A (001) thin film of CsHg2GaSe4 (around 9 Å in thickness, indices relative to the ordered structure's axes, outermost Hg exchanged for Zn) was studied in DFT-HSE06, where its valence band maximum below the vacuum level equals 6.32 eV.
Within rVV10, Mo3S3SeTe2 (Cm) is found to have a bulk modulus of 48 GPa.
Within vdW-DF-cx, the point defect W_{Ta} in K3TaSe2Po2 (Fmm2) (1/4 substitution) is found to have a calculated maximum gap around the Fermi energy of 0.919 eV and a calculated E_gap (HOMO-LUMO) of 0.000 eV.
The neutral point defect S_{Sn} (site 3 of 3) in Sn3GeSSe7 (P3m1) (vs. pure elements, 48 atoms/cell) was studied in DFT (LDA), where its formation energy E_f equals 1.56 eV.
A neutral W vacancy in WMo5Al2 (P-4m2) (32-atom cell, from the pure elements) was studied in SevenNet-0 (machine-learned potential), where its formation energy E_f equals 1.95 eV.
A (11-20)-oriented surface of MgGeSb2 (P3m1) (8.9-Å-thick slab) was studied in DFT-PBEsol, where its valence band maximum below the vacuum level equals 4.72 eV.
Within DFT-r2SCAN, the neutral point defect Va_{V} in VSnS4 (Imma) (periodic cell with 36 atoms) is found to have an average outward displacement of the defect's nearest neighbors of 0.192 angstrom and a largest host-atom relaxation distance of 0.354 angstrom.
TiNb2Ge (Cmcm) was studied in DFT-PBEsol, where its density of states within about 0.4 eV of the Fermi energy equals 0.818 states/eV per atom, its maximum zone-centre vibrational frequency of the computational cell equals 264.3 cm^-1 and its ΔH_mix relative to Ti3Ge (Cmcm) and Nb3Ge (Cmcm) equals 47.69 meV atom⁻¹.
A (1 0 0)-oriented surface of potassium tin tribromide (KSnBr3) (Cmcm) (6.4-Å-thick slab) was studied in DFT (LDA), where its valence band maximum below the vacuum level equals 4.51 eV.
Within DFT-r2SCAN, a (10-10)-oriented surface of Cd6Se5Te (P31m) (19.6-Å-thick slab) is found to have a surface formation energy of 0.32 J/m2.
Pt6Ni5Si (Cmmm) was studied in DFT-PBEsol, where its min. optical phonon freq. at Γ (imag. as negative) equals 67.63 cm^-1.
ordered Na0.5Li0.5O (P63/mmc) was studied in SevenNet-0 (machine-learned potential), where its min. optical phonon freq. at Γ (imag. as negative) equals 93.45 cm^-1.